HSE gives orthorhombic Sr₂SnTiO₆ in Pmm2 a calculated band gap of 3.72 eV. LDA predicts that trigonal RuNi₂Al₆ in P3̄m1 has a density of states within about 0.2 eV of the Fermi level of 0.488 states/eV per atom, a shear modulus (Hill average) of 49.43 GPa, a Young's modulus (Hill average) of 131.0 GPa, an elastic constant C11 of 188.5 GPa, an elastic constant C12 of 86.05 GPa and an elastic constant C13 of 95.74 GPa. PET-MAD-S 1.6+D3(BJ) (machine-learned potential) predicts that Ru4Ge3Si in R3 has a bulk modulus of 159 GPa. GGA-PBE predicts that MgZr in P-6m2 has a lowest optical phonon at the zone centre (negative if imaginary) of 108.7 cm⁻¹. GGA-PBEsol gives Co6ZrSiGe5 in P6mm (at 5 GPa) a density of states within about 0.4 eV of the Fermi level of 0.673 states/eV per atom. PBEsol0 gives ZnSiN2 in R3m a calculated band gap of 2.68 eV. GGA-PBEsol gives MnIr3 in Cmcm (+2% biaxial strain in the (001) plane, other dimensions held) a net magnetic moment of 0.00 μB per atom. GGA-PBEsol gives Bi2O2Se in I4/mmm (-0.8% uniaxial strain along [001]) (remark: without LO-TO splitting) a highest zone-center phonon frequency of 433 cm⁻¹. PBE+D3(BJ) predicts that monoclinic HfPtS₂Se₂ in Pm has a volume of 20.9 Å³ per atom. GGA-PBE predicts that a 2D slab of Sn₃ZnO₄ has a hole mass (harmonic mean over directions) of 4.085 m_e. GGA-PBE gives monoclinic Mg₆SSe₅ in Cm a volume of 26.2 Å³ per atom. GGA-PBEsol predicts that lacunar spinel Mo₄GaSe₈ (remark: doubtful: the average over energy may be far from the value at the Fermi level itself, and can even change the other way) has a density of states within about 0.4 eV of the Fermi level of 0.378 states/eV per atom and a spin polarisation near the Fermi level of -19.92 %. SevenNet-l3i5 (machine-learned potential) gives HfZr2NbS8 in Pmm2 a formation energy of -1.14 eV per atom. GGA-PBE gives hexagonal Fe₆SnAs in P6̄m2 (-2% biaxial strain in the (0001) plane) a net magnetic moment of 1.77 μB per atom. GGA-PBEsol gives BaB6 in Pm-3m (+1.5% biaxial strain in the (111) plane) (remark: without LO-TO splitting) a highest zone-center phonon frequency of 1094 cm⁻¹. GGA-PBEsol predicts that Sc2Au2O3Se3 in C2 (-0.5% uniaxial strain along [100]) has a longest distance from Sc to its first shell of neighbours of 1.943 Å and a mean transverse strain of 0.263 %.